DFT results

crystal & system & functional & remark & activation energy for migration of the Al–vacancy pair on Cu sites along [$\bar{1}$01] [eV] & activation energy for migration of the Al–vacancy pair on Cu sites along [1$\bar{2}$1] [eV] & E$_m$^[$\bar{1}$01] (Al interstitial/interstitialcy) [eV] & E$_m$^[1$\bar{2}$1] (Al interstitial/interstitialcy) [eV] \\
\hline
Al diffusion along the coincidence-site-lattice interface between Cu(111) and Ru(0001) & matched at 13:12 surface cells, rotated by 16.1°, Ru strained by -2.7% and -2.7% & DFT (PBEsol) & the same calculation in r2SCAN missed its lab check; an idealized interface & 0.88 & 0.88 & 0.45 & 0.45 \\